Calculated properties

compound	system	functional	remark	result
AlN (101̄0) face with all top aluminum sites singly occupied by OH and all top nitrogen sites singly occupied by hydrogen	C atom (bonded to 3 H and In; one of 3 alike) of intact adsorbed InMe3, surface concentration Γ = 1.08 nm⁻²	PBEsol ΔSCF on r²SCAN+rVV10 geometries	its lab check passed, but had no case like this; the surface is metastable, as it has a lower form	C 1s core ionization energy (relative to the vacuum level of the surface with no adsorbate, calibrated using one experimental peak) 287.94 eV
bare cubic TaN(100), distorted	C atom (bonded to 3 H and C; one of 4 alike) of intact adsorbed SiH3(NiPr2), coverage 0.65 per nm²	PBEsol ΔSCF on r²SCAN+rVV10 geometries	its lab check passed, but had no case like this; the thin slab distorts; the surface is metastable, as it has a lower form; the slab is probably too thin, so it may be 0.4 eV off; at best metastable, as a reacted form is lower; the hole is probably overscreened in this small cell	C 1s BE (vs. EF, one-point calibration to experiment) 285.50 eV
bare W(110)	C atom (bonded to 3 H and Pt, and to W of the surface) of intact adsorbed Pt(MeCp)Me3, coverage 0.88 per nm²	PBEsol ΔSCF on r²SCAN+rVV10 geometries	its lab check passed, but had no case like this; partly dissociated, with a bond stretched by over 18%; at best metastable, as a reacted form is lower	C 1s BE (vs. EF, one-point calibration to experiment) 283.71 eV
clean anatase-TiO₂(101) slab	C atom (bonded to 3 H and N; one of 6 alike) of intact adsorbed SiH(NMe2)3, surface concentration Γ = 0.86 nm⁻²	PBEsol ΔSCF on r²SCAN+rVV10 geometries	its lab check passed, but had no case like this; at best metastable, as a reacted form is lower	C 1s core ionization energy (relative to the vacuum level of the surface with no adsorbate, calibrated using one experimental peak) 290.78 eV
bare Co(0001)	C atom (in C2H5; bonded to 2 H and C, and to 3 Co of the surface) of the adsorbed product of the step ZnEt2 → ZnEt* + Et*, coverage 1.19 per nm²	PBEsol ΔSCF on r²SCAN+rVV10 geometries	its lab check passed, but had no case like this; the product may have lower forms	C 1s BE (vs. EF, one-point calibration to experiment) 284.27 eV
bare a-HfO₂	C atom (in C3H9Si; bonded to 3 H and Si; C-Si 1.85 Å; one of 2 alike) of reacted SiMe3Cl (split into C3H9Si (on O) and Cl (on Hf)), surface concentration Γ = 0.84 nm⁻²	r²SCAN ΔSCF on r²SCAN+rVV10 geometries	its lab check passed, but had no case like this; one small patch, and a learned potential made the glass; other products may be lower	C 1s core ionization energy (relative to the vacuum level of the surface with no adsorbate, calibrated using one experimental peak) 288.99 eV
hydroxylated α-Al₂O₃(0001) slab carrying 15.3 bridging OH groups per square nanometer of surface	C atom (in a molecule with no bond to the surface; bonded to H and 2 C; one of 5 alike) of intact adsorbed benzaldehyde, surface concentration Γ = 0.73 nm⁻²	PBEsol ΔSCF on r²SCAN+rVV10 geometries	its lab check passed, but had no case like this; less sure, as electrons probably drifted into a level that the hole pulls down	C 1s core ionization energy (relative to the vacuum level of the surface with no adsorbate, calibrated using one experimental peak) 289.61 eV
clean (110) surface of GaAs	C atom (in C4H10Ga; bonded to 2 H, C and Ga; one of 2 alike) of reacted GaEt3 (split into C4H10Ga (on As) and C2H5 (on Ga)), surface concentration Γ = 0.74 nm⁻²	r²SCAN ΔSCF on r²SCAN+rVV10 geometries	its lab check passed, but had no case like this; other products may be lower	C 1s core ionization energy (relative to the vacuum level of the surface with no adsorbate, calibrated using one experimental peak) 288.83 eV
clean Ir(111)	C atom (in a molecule with no bond to the surface; bonded to 3 H and Si; one of 6 alike) of intact adsorbed SiMe3(NHSiMe3), surface concentration Γ = 0.98 nm⁻²	r²SCAN ΔSCF on r²SCAN+rVV10 geometries	its lab check passed, but had no case like this; at best metastable, as a reacted form is lower; the hole is probably overscreened in this small cell	C 1s BE (vs. EF, one-point calibration to experiment) 283.78 eV
surface-hydroxylated m-ZrO₂(1̄11) (4.5 OH_br/nm²)	C atom (bonded to 2 C and S) of intact adsorbed PhSH, surface concentration Γ = 0.75 nm⁻²	r²SCAN ΔSCF on r²SCAN+rVV10 geometries	its lab check passed, but had no case like this; at best metastable, as a reacted form is lower	C 1s core ionization energy (relative to the vacuum level of the surface with no adsorbate, calibrated using one experimental peak) 290.51 eV
SiO₂(101) (α-cristobalite, single SiOH: 4.9 nm⁻²)	C atom (in C4H11N2Sb; bonded to 2 H and N) of the adsorbed product of the step O-Sb(NMe2)2* + H → O-Sb(NMe2)(NMeCH2)* + H2 (earlier: Sb(NMe2)3 binds at O-H and loses NMe2 as HNMe2), surface concentration Γ = 0.61 nm⁻²	r²SCAN ΔSCF on r²SCAN+rVV10 geometries	its lab check passed, but had no case like this; the product may have lower forms; less sure, as electrons probably drifted into a level that the hole pulls down; about the mean of a spin-split line	C 1s core ionization energy (relative to the vacuum level of the surface with no adsorbate, calibrated using one experimental peak) 290.19 eV
clean Ni(111)	C atom (in C2H5S; bonded to 2 H, C and S) of reacted EtSH (split into C2H5S (on Ni) and H (on Ni)), surface concentration Γ = 1.20 nm⁻²	r²SCAN ΔSCF on r²SCAN+rVV10 geometries	its lab check passed, but had no case like this; other products may be lower	C 1s BE (vs. EF, one-point calibration to experiment) 284.92 eV
clean Cu(111)	C atom (bonded to O and Ni, and to Cu of the surface; one of 3 alike) of intact adsorbed Ni(CO)4, surface concentration Γ = 1.14 nm⁻²	r²SCAN ΔSCF on r²SCAN+rVV10 geometries	its lab check passed, but had no case like this	C 1s BE (vs. EF, one-point calibration to experiment) 286.01 eV
bare bixbyite In2O3(111)	C atom (bonded to 3 H and Si; C-Si 1.85 Å) of intact adsorbed SiMe2(NMe2)2, coverage 0.56 per nm²	HSE06 ΔSCF on r²SCAN+rVV10 geometries	its lab check passed, but had no case like this	C 1s core ionization energy (relative to the vacuum level of the surface with no adsorbate, calibrated using one experimental peak) 289.65 eV
clean Pt(111)	C atom (in CO; bonded to O, and to 3 Pt of the surface; one of 2 alike) of the adsorbed product of the step Co(C5H5)(CO)* → Co(C5H5)* + CO* (earlier: CoCp(CO)2 dissociates at its bond to CO), surface concentration Γ = 0.94 nm⁻²	PBEsol ΔSCF on r²SCAN+rVV10 geometries	its lab check passed, but had no case like this; the program warned about the relaxation's electronic state; the product may have lower forms	C 1s BE (vs. EF, one-point calibration to experiment) 285.90 eV
clean Pd(111)	C atom (in CH3; bonded to 3 H, and to Pd of the surface; one of 2 alike) of reacted InMe3 (split into CH3In (on Pd) and 2 × CH3 (on Pd)), surface concentration Γ = 0.95 nm⁻²	RPBE ΔSCF on r²SCAN+rVV10 geometries	its lab check passed, but had no case like this; other products may be lower	C 1s BE (vs. EF, one-point calibration to experiment) 282.96 eV
bare β-Ga2O3(010)	C atom (bonded to 3 H and C; C-C 1.52 Å) of intact adsorbed acetylacetone (enol), coverage 0.73 per nm²	r²SCAN ΔSCF on r²SCAN+rVV10 geometries	its lab check passed, but had no case like this; the surface is metastable, as it has a lower form; at best metastable, as a reacted form is lower; a bond of the surface opens	C 1s core ionization energy (relative to the vacuum level of the surface with no adsorbate, calibrated using one experimental peak) 289.96 eV
clean C54-TiSi₂(001)	C atom (bonded to N and 3 C) of intact adsorbed Ta(NtBu)(NEt2)3, surface concentration Γ = 0.64 nm⁻²	PBEsol ΔSCF on r²SCAN+rVV10 geometries	its lab check passed, but had no case like this; the thin slab distorts; the surface is metastable, as it has a lower form; partly dissociated, with a bond stretched by over 18%; at best metastable, as a reacted form is lower; a bond of the surface opens	C 1s BE (vs. EF, one-point calibration to experiment) 286.62 eV
amorphous Ta₂O₅ with 4.7 OH groups/nm²	C atom (in C4H10Al; bonded to 3 H and C; C-C 1.54 Å) of the adsorbed product of the step O-H* + AlEt3 → O-AlEt2* + C2H6, surface concentration Γ = 0.79 nm⁻²	r²SCAN ΔSCF on r²SCAN+rVV10 geometries	its lab check passed, but had no case like this; one small patch, and a learned potential made the glass; the surface is metastable, as it has a lower form; the product may have lower forms	C 1s core ionization energy (relative to the vacuum level of the surface with no adsorbate, calibrated using one experimental peak) 288.70 eV
clean Mo(110)	C atom (bonded to 2 H, N and C; one of 4 alike) of intact adsorbed Zr(NEtMe)4, surface concentration Γ = 0.65 nm⁻²	PBEsol ΔSCF on r²SCAN+rVV10 geometries	its lab check passed, but had no case like this	C 1s BE (vs. EF, one-point calibration to experiment) 285.55 eV
OH-terminated MgO(111) with a bridging OH density of 13.1 nm⁻²	C atom (in C5H7O2, which has no bond to the surface; bonded to 3 H and C; one of 2 alike) of reacted acetylacetone (enol) (split into C5H7O2 (with no bond to the surface) and H (on O)), surface concentration Γ = 1.09 nm⁻²	r²SCAN ΔSCF on r²SCAN+rVV10 geometries	other products may be lower	C 1s core ionization energy (relative to the vacuum level of the surface with no adsorbate, calibrated using one experimental peak) 288.65 eV
hydroxylated wurtzite ZnO(0001) (5.6 bridging OH/nm²)	C atom (in C2H3O2; bonded to 3 H and C) of the adsorbed product of the step OH* + AcOH → OAc* + H2O, surface concentration Γ = 0.92 nm⁻²	HSE06 ΔSCF on r²SCAN+rVV10 geometries	the slab has an unscreened polarization field; the slab's own field lowers the top's lines by roughly 0.2 eV against the substrate's; the product may have lower forms	C 1s core ionization energy (relative to the vacuum level of the surface with no adsorbate, calibrated using one experimental peak) 288.85 eV
hydroxylated (0001) slab of hexagonal La₂O₃ (OH coverage: 10.0 nm⁻²)	C atom (in C2H3O2; bonded to 3 H and C) of reacted acetic acid (split into C2H3O2 (on La) and H (on O)), surface concentration Γ = 0.83 nm⁻²	HSE06 ΔSCF on r²SCAN+rVV10 geometries	its lab check passed, but had no case like this; one of several forms of this termination; the surface is metastable, as it has a lower form; other products may be lower; a little less sure, as it converged slowly	C 1s core ionization energy (relative to the vacuum level of the surface with no adsorbate, calibrated using one experimental peak) 289.48 eV
clean (110) surface of In₀.₅Ga₀.₅As	C atom (bonded to 2 H, C and S) of intact adsorbed EtSH, surface concentration Γ = 0.69 nm⁻²	r²SCAN ΔSCF on r²SCAN+rVV10 geometries	its lab check passed, but had no case like this; the alloy is an ordered stand-in	C 1s core ionization energy (relative to the vacuum level of the surface with no adsorbate, calibrated using one experimental peak) 290.54 eV